DFT results

NiCp2 adsorbed on α-cristobalite SiO2(101) with 4.9 single silanols per nm², coverage 0.61 per nm², intact by r2SCAN+rVV10 => shortest nonbonded distance from adsorbate C to surface H 2.43 Å, largest change in Ni-C bond length on adsorption -0.029 Å
gas-phase dissociative ionization e⁻ + ZrF(NMe2)2 → ZrF(NMe2) + NMe2⁺ + 2 e⁻ by PBE0-D3(BJ)//ωB97X-D3(BJ) (remark: not checked against measurements; a ground state's spin is unsure; the ion is taken intact, though it has a lower isomer) => thermochemical threshold energy at 0 K 12.62 eV
bare Cu(111), reaction HfCl4 → HfCl3* + Cl* (dissociative adsorption), 0.88 nm² cell by r2SCAN+rVV10 (remark: this method missed its lab check on barriers) => activation barrier (from the adsorbed state) 0.13 eV, transition-state energy (relative to the separated reactants) -1.11 eV, reverse barrier 0.04 eV, overall barrier (largest rise from any state to a later one) 0.13 eV
clean Si0.75Ge0.25(001)-2×1, gain peak (mostly the Si-H stretch of SiH3 bonded to Si) in the infrared difference spectrum (after less before, reacting groups only, field normal to the surface, 20 cm-1 line width) of the step SiH4(g) → SiH3* + H* (at the two atoms of one dimer (bare Si and bare Si)), 2.4 nm² cell by r2SCAN+rVV10 (remark: not checked against measurements; this method's intensities are noisy on Si and Ge, and weak ones by twofold or more; the product may have lower forms) => infrared intensity gained (per cell, as that of one line of the same height) 26 km/mol
gas-phase ligand-exchange reaction SiF4 + AlH(CH3)2 → SiHF3 + Al(CH3)2F by ωB97X-D3(BJ) => transition-state entropy at 298 K and 1 bar (relative to the separated reactants, singlet path, step 1 of 2) -155.1 J/(mol K), zero-point contribution to the transition-state enthalpy (relative to the separated reactants, singlet path, step 1 of 2) 5.2 kJ/mol
gas-phase reaction Ti(NMe2)3(SMe) → Ti(NMe2)3 + SMe by ωB97M(2)//PBE0-D3(BJ) (remark: not checked against measurements) => bond dissociation enthalpy at 298 K 341.6 kJ/mol
Os in P63/mmc, freestanding 4.97-nm-thick (0001)-oriented thin film, 23 atomic layers, 300 K, current along [11-20] by PBEsol + non-self-consistent spin-orbit coupling on rescaled r2SCAN geometries (remark: not checked against measurements) => ballistic conductance per width (Fermi level shifted by -0.2 eV) 72.8 G₀/nm, ballistic conductance per width (Fermi level shifted by -0.1 eV) 73.6 G₀/nm, ballistic conductance per width (Fermi level shifted by +0.1 eV) 76.1 G₀/nm, ballistic conductance per width (Fermi level shifted by +0.2 eV) 77.3 G₀/nm
conversion of adsorbed cyclo[CCHCHCHCH] into adsorbed CHCHCHCHC on the Si-terminated (011) face of PtSi (axis order b < a < c) by optB88-vdW//rev-vdW-DF2 (remark: the same calculation in rev-vdW-DF2 missed its lab check) => activation barrier from the adsorbed reactant 2.06 eV
pristine C54-TiSi2(001), reaction MoCl5 → MoCl4* + Cl* at a full inhibitor layer of butylphosphonic acid (bound by BuPO3H2 → PC4H10O3* + H*; 3.8 per nm²), less one molecule per cell,, 1.57 nm² cell by optB88-vdW//r2SCAN+rVV10 (remark: not checked against measurements; other bonds change too; the slab has a lower form) => reaction energy (from the separated reactants to the adsorbed products) -3.33 eV
amorphous oxide with a metal composition of In:Ga:Zn = 5:1:3, In atom (bonded to 6 O; 3.94 Å from the defect) at an O vacancy holding one H (charge -1; as H on metal; the missing O was bonded to 1 Ga and 2 Zn; nearest metals Zn at 2.0 Å, Zn at 2.0 Å, Ga at 2.1 Å, In at 2.6 Å and Ga at 3.3 Å) by HSE06 on r2SCAN geometries (remark: such values missed their lab check, which had only other elements; a learned potential made the glass; metals trap two of the electrons, and in HSE06 such forms are almost never as stable as charge +1) => quadrupole coupling C_Q of ¹¹⁵In 152 MHz
homogeneous gas reaction in which CuCl oxidatively adds N2H4 to afford Cu(NH2)2Cl by r2SCAN-D4//ωB97X-D3(BJ) (remark: the same calculation in ωB97M-V missed its lab check on activation energies; spin-contaminated) => activation enthalpy at 298 K (from separated reactants, singlet path) -76.6 kJ/mol
Si3Ge (P-4m2) with Ga on 3.12% of the Ge sites (3.8×10²⁰ cm⁻³), ordered alloy, periodic array of neutral dopants, at the undoped r2SCAN lattice, no spin-orbit coupling by r2SCAN meta-GGA (remark: the same calculation in HSE06 missed its lab check) => optical effective mass of the holes 0.330 m_e, unscreened plasma energy 1.26 eV
amorphous Ga-Zn mixed oxide with a molar Ga-to-Zn ratio of 5:1, Ga atom (neighbours O at 1.85, 1.85, 1.86 and 1.87 Å; nearest metal Ga at 2.75 Å; 4.58 Å from the defect) at an O vacancy (charge +1; the missing O was bonded to 3 Ga; nearest metals Ga at 1.7 Å, Ga at 1.7 Å, Ga at 1.9 Å, Ga at 3.2 Å and Zn at 3.3 Å) by r2SCAN meta-GGA (remark: a learned potential made the glass; this form is never the stable one in HSE06) => net s spin on the atom (in its PAW sphere) 0.004 electrons, net p spin on the atom (in its PAW sphere) 0.003 electrons, net d spin on the atom (in its PAW sphere) 0.000 electrons
zinc-blende GeSi, Sc substituting for Ge by r2SCAN meta-GGA (remark: this charge state isn't settled) => Bader charge of the Sc atom (defect charge +1) 1.48 e
free-standing (100) slab of polar orthorhombic (Pca21) ZrO2 with 6 cation layers, polar axis c, 1×2 cell, bare, doped with 2 Y for Zr and 1 O vacancy per 51 Å² cell, dopants in the outermost cation layer by r2SCAN+rVV10 (remark: not checked against measurements; the doped film is only metastable) => mean effective coordination number of Y 5.0, mean bond length of Y 2.235 Å, mean Bader charge of Y 2.23 e, shortest distance from Y to Y 4.31 Å, shortest distance from Y to O vacancy 2.51 Å, mean change in the bond vectors far from the dopants 0.02 Å
dissociative electron ionisation of an isolated YBr2(NH2) molecule into YBr(NH2)⁺, atomic bromine and 2 outgoing electrons by CCSD(T)//ωB97X-D3(BJ) (remark: not checked against measurements) => thermochemical threshold energy at 0 K 10.81 eV
isolated neutral Kr–Hf diatomic system, lowest electronic state found, relative to the separate atoms by scalar-relativistic MP2 (remark: not checked against measurements; lacks spin-orbit coupling, which matters here) => interaction energy (3 Å apart) 0.249 eV, interaction energy (3.25 Å apart) 0.138 eV, interaction energy (3.5 Å apart) 0.055 eV
InGaZnO4 in P2/m, Li substituting for Zn, Ga and Zn ordered in rows, charge 0, spin 1/2, about C1 symmetry, nucleus: Li with 4 O at 1.95 to 2.03 Å, part of the defect, 2.03 Å from the atom with the most spin by HSE06 hybrid DFT => isotropic ⁷Li hyperfine coupling a -2.91 MHz, axial ⁷Li hyperfine coupling b (A∥ = a + 2b) 2.53 MHz, quadrupole coupling eQVzz/h of ⁷Li -0.13 MHz, net spin on the atom (in its Voronoi cell) -0.005 electrons, net p spin on the atom (in its PAW sphere) -0.001 electrons
process that consumes MoO2Cl2(g), 4 SiHCl3(g) and 3 H2(g) to deposit MoSi2(s) and evolve 2 SiCl3OH(g) and 8 HCl(g) by RPBE//rev-vdW-DF2 (remark: this method missed its lab check, putting depositions too far uphill) => electronic reaction energy 2.25 eV, reaction free energy with each gas at 1 bar (200 °C) 1.13 eV, reaction free energy with each gas at 1 bar (300 °C) 0.86 eV, reaction free energy with each gas at 1 bar (400 °C) 0.59 eV
gas-phase EI fragmentation pathway Mo(OH)4 + e⁻ → [Mo(OH)3]⁺ + OH + 2e⁻ by CCSD(T)//ωB97X-D3(BJ) (remark: not checked against measurements; a ground state's spin is unsure) => thermochemical threshold energy at 0 K 11.11 eV
HCHO on clean monoclinic HfO2(-111), coverage 0.76 per nm², intact by rev-vdW-DF2//r2SCAN+rVV10 (remark: a bond of the surface opens) => adsorption energy (negative if bound) -1.66 eV
the gas-phase reaction [WBr5]2 → 2 WBr5 by a collision-limit estimate on ωB97M(2)//PBE0-D3(BJ) (remark: not checked against measurements; a ground state's spin is unsure; spin-orbit coupling is treated only roughly) => log10 of an upper bound on the high-pressure rate constant in s⁻¹ (200 °C) 11.3, log10 of an upper bound on the high-pressure rate constant in s⁻¹ (300 °C) 12.9
gas-phase ion-pair formation e⁻ + GeMe3(iPr) → GeMe3⁻ + iPr⁺ + e⁻ by B2GP-PLYP-D3(BJ)//ωB97X-D3(BJ) (remark: not checked against measurements) => thermochemical threshold energy at 0 K 9.32 eV
tetragonal (P42/nmc) HfO2 with Y on 6.25% of the cation sites and Ta on 6.25% of the cation sites, clamped to the polar phase's (001) plane at 0% biaxial strain, in its own lowest orientation, one quasi-random Hf28Y2Ta2O64 cell by DFT-LDA (remark: not checked against measurements; the tetragonal cell is distorted, and is tetragonal only on average) => shortest edge of the pseudocubic cell 4.989 Å, middle edge of the pseudocubic cell 5.024 Å, longest edge of the pseudocubic cell 5.189 Å
otherwise clean Si(001)-(2×1) surface, reaction GeH2* → GeH* + H* (decomposition of an adsorbed fragment; the group's H moves to a surface Si atom that is bonded to its site) bridging neighbouring atoms of two dimers in one row (Si and Si), 2.36 nm² cell by rev-vdW-DF2//r2SCAN+rVV10 (remark: not checked against measurements) => reaction energy (to the product, at the best site found) -0.94 eV
amorphous oxide with a metal composition of In:Ga:Zn = 1:3:2, O atom (bonded to 1 In and 3 Zn at 1.95 to 2.06 Å), defect-free, quenched sample 1 by r2SCAN with semicore states (remark: such values missed their lab check; a learned potential made the glass) => quadrupole coupling C_Q of ¹⁷O -2.98 MHz
180° domain wall on the (21-30) plane in wurtzite MgSe, an IDB* with a kink every 2½ cells, whose step moves those kinks, at -3% biaxial strain across the polar axis by HSE06 on r2SCAN+rVV10 geometries (remark: not checked against measurements) => wall energy 101.9 mJ/m², barrier for the whole wall to move one step 81.4 mJ/m²
Rh in Fm-3m, substitutional As atom by r2SCAN + defect scattering theory => residual resistivity in the dilute limit 3.72 μΩ cm per at.%
CH2CHC(O)CHCHCHC* + O* → CH2CHC(O)CHCCHC* + OH* step on the (111) surface of Ni by harmonic transition-state theory on RPBE//rev-vdW-DF2 => log10 of the backward rate constant in s⁻¹ (300 °C, per site at unit coverages) 4.0
alpha-Al2O3 in R-3c, interstitial C, net spin 1 μB at charge +1 and 0 μB at charge 0, in a metastable form at charge +1 by HSE06 hybrid DFT (remark: one charge is never the lowest (negative U); such barriers missed their lab check, and real ones can be far lower) => classical capture barrier from the configuration-coordinate curves (electron capture at charge +1) 1.43 eV, Marcus capture barrier (electron capture at charge +1) 1.49 eV, classical capture barrier from the configuration-coordinate curves (hole capture at charge 0) 1.04 eV, Marcus capture barrier (hole capture at charge 0) 0.85 eV
aqueous complex formation ([Ba(H2O)9]^2+ + C2H4NO2^- = [Ba(C2H4NO2)(H2O)8]^+ + H2O), ligand, in any protonation state: glycinate by ωB97M-V/C-PCM//B3LYP-D4 with no outer waters (remark: the same calculation in ωB97M-V/SMD missed its lab check) => log10 of the binding constant at 25 °C 6.0
β-ZrF4 (100) surface, reaction Zr* + F* + HI(g) → ZrI* + HF(g) at a top Zr atom (originally bonded to 6 F), 1.54 nm² cell by HSE06-D3(BJ)//r2SCAN+rVV10 (remark: not checked against measurements) => reaction energy of the ligand's uptake 0.22 eV